Compound  Space group  System  Functional  Result
Pd8Zn2Se  P4/mmm  -  r2SCAN  bulk modulus 158 GPa
Sc₃Cu₃Sb₄  I-43d, No. 220  -  HSE06  computed least direct gap 0.63 eV; computed band gap with spin-orbit coupling 0.45 eV
GdSiO₃  P2₁/c, No. 14  -  r2SCAN  energy of formation -3.1 eV/atom
Na₃LiPt₄As₄S₈  P1, No. 1  -  rev-vdW-DF2  density 5.43 g/cm³
Cu₃Al₂W₂O₁₂  Pn-3, No. 201  -  r²SCAN+U  energy of formation -2.1 eV/atom
MgIn₂As₂  P6₃/mmc, No. 194  -  HSE06  density 5.40 g/cm³; energy above competing phases 75 meV/atom
Pt₁₁Ge₆  Imm2, No. 44  neutral Pt vacancy defect (Vac_Pt), platinum chemical potential at its upper limit  r2SCAN  defect formation energy 0.3 eV
CoNi  R-3m, No. 166  -  r2SCAN  bulk modulus 224 GPa
ThGeTe  I4/mmm, No. 139  -  r2SCAN  bulk modulus 78 GPa
AlZr₂SiTe₂  P-4m2, No. 115  -  r2SCAN  energy of formation -0.8 eV/atom
Tl₂Ge₇S₈  P2₁/c, No. 14  -  vdW-DF3-opt2  density 5.03 g/cm³; energy above competing phases 36 meV/atom
U₃Rh₄P₄  Immm, No. 71  -  r2SCAN  energy of formation -1.1 eV/atom